Simulation summary

B2GP-PLYP-D3(BJ)//ωB97X-D3(BJ) run on gas-phase dissociative electron attachment e⁻ + Zn(SiMe3)2 → Zn(SiMe3) + SiMe3⁻ (remark: not checked against measurements) finished: thermodynamic threshold energy at 0 K = 1.89 eV
B2GP-PLYP-D3(BJ)//ωB97X-D3(BJ) run on gas-phase dissociative electron attachment e⁻ + tfac → CH3C(O)CHCO⁻ + CF3, parent molecule: the neutral radical of the trifluoroacetylacetonato ligand (remark: not checked against measurements) finished: thermodynamic threshold energy at 0 K = 0.27 eV
rev-vdW-DF2 run on interstitial Ga inside the layer of free-standing monolayer GaSe (remark: the same atoms are lower as another defect; such values missed their lab check) finished: (0/+) thermodynamic transition level above the valence band edge = 1.19 eV, (0/+) thermodynamic transition level below the conduction band edge = 0.67 eV, absolute (+1/0) transition level (vacuum level = 0) = -4.82 eV, (−/0) thermodynamic transition level above the valence band edge = 1.47 eV, (−/0) thermodynamic transition level below the conduction band edge = 0.40 eV, absolute (0/-1) transition level (vacuum level = 0) = -4.55 eV
HSE06-D3(BJ)//r2SCAN+rVV10 run on hydroxylated MgO(111), with 13.1 bridging OH per nm², etch step *Mg + *OH + HCl(g) → *Mg-Cl + H2O(g) (HCl turning OH into H2O), computational cell spanning 0.91 nm² in the surface plane (remark: not checked against measurements) finished: net energy change from isolated reactants to isolated products = -0.55 eV, energy of reaction from infinitely separated reactants to surface-bound products prior to desorption = -1.02 eV, energy required to desorb the volatile reaction product = 0.47 eV
HSE06 run on alpha-quartz SiO2 (space group P3_221), O vacancy, charge -1, spin 1/2, about C1 symmetry, nucleus: O with 2 Si at 1.60 to 1.70 Å, 3.8 Å from the atom with the most spin (remark: a lower, rearranged state exists) finished: ¹⁷O principal hyperfine coupling constant (smallest in magnitude) = -51.7 MHz, principal component of A(¹⁷O) with the second-largest magnitude = -53.3 MHz, ¹⁷O principal hyperfine coupling constant (largest in magnitude) = -89.1 MHz, A_iso^core(¹⁷O) = 8.67 MHz
LAK on r2SCAN geometries run on amorphous In-Ga-Zn-O (In:Ga:Zn = 4:2:3), In atom (bonded to 7 O at 2.15 to 2.40 Å), defect-free quenched configuration #3 (remark: such values missed their lab check, which had only other elements; a learned potential made the glass) finished: indium-115 quadrupolar coupling C_Q = -121 MHz
r2SCAN + T-matrix and Boltzmann transport run on corundum (Al2O3), Er at the Al position, defect charge q = 0, n_def = 1 × 10^20 cm^-3, orientation-averaged (remark: this method missed its lab check; may not be converged in the phonon mesh) finished: reduction in lattice thermal conductivity at 300 K = 34 %, additional thermal resistivity at 300 K = 13 m K/kW
r2SCAN with spin–orbit coupling + Boltzmann transport with a constant relaxation time run on LuOs2 (space group P63/mmc), r2SCAN structure (remark: the same calculation in r2SCAN missed its lab check on Hall coefficients for a constant mean free path; a component's sign depends on the scattering that is assumed; so anisotropic that a polycrystal's value can lie far from the mean) finished: ordinary Hall coefficient for B ∥ a and ωcτ ≪ 1 at 295 K (RH < 0 for electrons) = 0.025 ×10⁻¹⁰ m³/C, 295 K low-field ordinary Hall coefficient (B along c, electrons negative, holes positive) = -2.37 ×10⁻¹⁰ m³/C, directional mean of the ordinary Hall coefficient for ωcτ ≪ 1 at 295 K (RH < 0 for electrons) = -0.772 ×10⁻¹⁰ m³/C
DD-PBE0 on HSE06 geometries run on hexagonal GaN, complex formed by the N vacancy and Fe at the Ga position, charge +2, spin 2, about Cs symmetry, nucleus: Ga with 3 N at 1.87 to 1.88 Å, 3.66 Å from the atom with the most spin finished: CQ(⁶⁹Ga) = 103 MHz, spin density integrated over the atom's Voronoi cell = -0.043 electrons
r2SCAN + a Boltzmann size-effect model run on TiB (space group Pnma), monocrystalline with (010) top facet, current flow along [001], zero surface specularity (remark: not checked against measurements; its bulk resistivity comes from a calculation that missed its lab check) finished: electrical resistivity as a 5 nm thin film at 295 K = 44.0 micro-ohm cm, electrical resistivity as a 10 nm thin film at 295 K = 32.5 micro-ohm cm, electrical resistivity as a 20 nm thin film at 295 K = 26.8 micro-ohm cm
HSE06 run on wurtzite BeO (space group P6_3mc), interstitial H atom finished: upper limit of the stable charge-state range = 1 e, lower end of the stable charge-state range = -1 e
r2SCAN run on amorphous In-Ga-Zn oxide (In:Ga:Zn = 1:1:4), O atom (bonded to 1 In, 1 Ga and 2 Zn; 3.34 Å from the defect) at interstitial H (charge +1; as a hydroxyl; nearest metals Ga at 2.4 Å, Zn at 2.6 Å, In at 2.6 Å, Ga at 3.1 Å and Ga at 3.5 Å) (remark: not checked against measurements; a learned potential made the glass; without the cell's charged background, about 0.2 eV higher per unit of positive charge; with the core hole its sign may differ) finished: ΔEB(O 1s, initial state) with respect to the pristine-film O average = 0.81 eV, defect-induced initial-state shift in the O 1s binding energy of the same atom = 0.08 eV
B3LYP-D4/C-PCM run on third intermediate in the aqueous cleavage of the Si-Sn bond of SiH2(OH)-SnH3 (a cluster model of SiGeSn) by HF, 3 further explicit waters, etchant at 1 mol/L, associative path; at this point: with the bond broken and a new group on the center finished: Si–Sn distance to the leaving group = 5.007 Å, new-bond length d(Si–F) = 1.635 Å, entering group–reaction centre–leaving group bond angle = 89 °
r2SCAN+rVV10 run on TaCl5 on Si0.5Ge0.5(100)-(2×1):H, one H on every dimer atom, molecular adsorbate, areal density 0.82 nm⁻² (remark: one random arrangement of the alloy) finished: net Bader charge of the adsorbate = -0.16 e, shift in the local vacuum level above the surface upon adsorption = 0.45 eV
r2SCAN+rVV10 run on rock-salt MgO supercell with 4 of its 16 Mg atoms replaced by Be, single quasi-random structure, (111) layer under +1% equibiaxial strain, sp. gr. P1 (remark: not checked against measurements; for one orientation of the dopants) finished: effective CN of Mg atoms = 5.8, maximum displacement of magnesium atoms from their ideal sites = 0.26 Å, maximum displacement of oxygen atoms from their ideal sites = 0.30 Å
transition-state theory on rev-vdW-DF2//r2SCAN+rVV10 run on bare W(110), reaction TaCl5 → TaCl5* (between the inhibitors) at a full inhibitor layer of (dimethylamino)trimethylsilane (bound by SiMe3(NMe2) → SiC5H14N* + ½ H2; 2.0 per nm²), 1.48 nm² cell, gas at 10 Pa (remark: not checked against measurements; from a constrained structure, not a true saddle; the inhibitors move aside, over an unknown barrier; the top may be a constrained point on the way into the layer; with estimated vibrations) finished: log10 of the rate constant from the adsorbed state in s⁻¹ at 400 °C = 9.8
ωB97X-D3(BJ) run on gaseous TaF5(thf), name: pentafluoro(tetrahydrofuran)tantalum finished: E_ZPE = 3.582 eV
HSE06 on r2SCAN geometries run on amorphous In-Ga-Zn-O (In:Ga:Zn = 2:1:2), In atom (neighbours O at 2.12, 2.16, 2.18, 2.19, 2.19 and 2.51 Å; nearest metal Zn at 2.99 Å; 3.95 Å from the defect) at an O vacancy holding one H (charge 0; as H on metal; the missing O was bonded to 2 In and 1 Ga; nearest metals Ga at 1.6 Å, In at 1.8 Å, In at 3.2 Å, Ga at 3.2 Å and Zn at 3.5 Å) (remark: a learned potential made the glass; this form is never the stable one in HSE06) finished: local s spin magnetization inside the PAW sphere = -0.001 electrons, p-orbital spin population in the atom's PAW sphere = -0.001 electrons, net spin of d character in the atom's projector augmented-wave sphere = 0.000 electrons
scalar-relativistic r2SCAN run on isolated neutral He–Hg diatomic system, projectile: He, target: Hg at rest, energy: lab frame, scattering: classical, potential: repulsive part, state: lowest found (remark: not checked against measurements) finished: nuclear stopping cross-section εn at an incident energy of 102 eV = 7.28 eV Å², nuclear stopping cross-section εn at an incident energy of 306 eV = 11.3 eV Å², nuclear stopping cross-section εn at an incident energy of 1020 eV = 16.3 eV Å², nuclear stopping cross-section εn at an incident energy of 3060 eV = 19.4 eV Å²
PBE0-D3(BJ) run on gas-phase reaction Al(N(CH3)2)Cl2 → Al(CH3NCH2)Cl2 + H (remark: not checked against measurements) finished: molar enthalpy of reaction at 298 K = 369.9 kJ/mol, entropy of reaction at 298 K and 1 bar = 142 J/(mol K)
r2SCAN-D4//PBE0-D3(BJ) run on the gas-phase reaction [InH2(NEtMe)]2 → 2 InH2(NEtMe) (remark: not checked against measurements) finished: heat of dissociation at 298 K = 194.5 kJ/mol
optB88-vdW//rev-vdW-DF2 run on reaction CNH2* → NH2* + C* on Si-terminated ZrSi2(021) (axes c < a < b) (remark: not checked against measurements) finished: reaction energy with each species adsorbed separately = -1.68 eV
B2GP-PLYP-D3(BJ)//ωB97X-D3(BJ) run on gas-phase dissociative ionization e⁻ + Hf(OMe)4(PH3) → Hf(OMe)4 + PH3⁺ + 2 e⁻ (remark: not checked against measurements) finished: thermodynamic threshold energy at 0 K = 9.86 eV
LDA run on P21/c monoclinic phase of HfO2 with Ba dopants at 3.12% of cation sites and charge-neutralizing O vacancies at 1.56% of sites, epitaxially strained to the (001) plane of the polar phase at -1% biaxial strain, in its own lowest-energy orientation, single Hf31BaO63 SQS (remark: not checked against measurements) finished: shortest lattice parameter of the pseudocubic cell = 4.929 Å, intermediate edge length of the pseudocubic cell = 5.150 Å, maximum pseudocubic lattice parameter = 5.255 Å
r2SCAN+rVV10 run on ZrO2 in the tetragonal P42/nmc phase with 3.12% germanium and 3.12% titanium substitution on the cation sublattice, zero external stress, random alloy modelled by one Zr30GeTiO64 SQS (remark: not checked against measurements) finished: shortest lattice parameter of the pseudocubic cell = 5.071 Å, intermediate edge length of the pseudocubic cell = 5.072 Å, maximum pseudocubic lattice parameter = 5.205 Å
r2SCAN run on InGaZnO4 (amorphous, low density, 5.24 g/cm³), O atom (bonded to 3 In and 1 Ga; 2.76 Å from the defect) at interstitial H (charge -1; as a hydroxyl; nearest metals Zn at 2.4 Å, In at 2.6 Å, In at 3.0 Å, Ga at 3.2 Å and Ga at 3.2 Å) (remark: such values missed their lab check; a learned potential made the glass; metals trap two of the electrons, and in HSE06 such forms are almost never as stable as charge +1; includes a lasting rearrangement of the glass) finished: C_Q(¹⁷O) = -3.12 MHz, ηQ = 0.62
ωB97X-D3(BJ) run on gaseous CrOBr⁺, triplet, cation of: bromooxochromium (remark: a ground state's spin is unsure) finished: internuclear separation R(Cr–O) = 1.500 Å, internuclear separation R(Cr–Br) = 2.210 Å, Br–Cr–O interatomic angle = 124 °
PBE0-D3(BJ)//ωB97X-D3(BJ) run on the gas-phase dissociative ionization e⁻ + TeH(NHMe) → Te(NHMe) + H⁺ + 2 e⁻ (remark: not checked against measurements) finished: thermodynamic threshold energy at 0 K = 16.10 eV
TASK on r2SCAN geometries run on InGaZnO4 (R3m) with Sn on 4% of the In sites (4.9×10²⁰ cm⁻³), crystal with Ga and Zn in separate layers, periodic array of neutral dopants, at the undoped r2SCAN lattice, no spin-orbit coupling (remark: not checked against measurements) finished: host-core-aligned shift of the valence band maximum (VBM) with doping = -0.003 eV, Bloch character retained by the valence band edge = 100 %, fraction of the valence band edge state on tin = 0.0 %, doping-induced conduction band edge shift (aligned at the host cores) = -0.079 eV, Bloch character retained by the conduction band edge = 99 %, CBM weight on Sn = 2.0 %
r2SCAN run on CuAl (space group C2/m), Cu antisite on the Al site, Al sublattice 4i, first neighbor Cu, first-neighbor distance 2.50 Å, cell choice β = 125° finished: ΔV_rel, 240-site supercell = -2.5 Å^3, shortest defect–Cu distance = 2.51 Å, displacement of the Cu defect atom from its site center = 0.07 Å, Bader net charge of the copper atom forming the defect = -0.10 e
HISS run on F_O in amorphous In-Ga-Zn-O (In:Ga:Zn = 2:1:3), O site originally coordinated by two Zn at 1.88 and 1.92 Å and one In at 2.04 Å (remark: a learned potential made the glass; not checked against measurements; one site in one model) finished: (−/+) thermodynamic transition level below the conduction band edge = -0.48 eV
DD-PBE0 run on oxygen vacancy in amorphous indium–gallium–zinc oxide (In:Ga:Zn atomic ratio 1:3:6), 154-atom supercell, sample 1 (remark: a learned potential made the glass; not checked against measurements) finished: depth of the thermodynamic transition level ε(+2/0) below the CBM, using the most stable site for each charge = 0.57 eV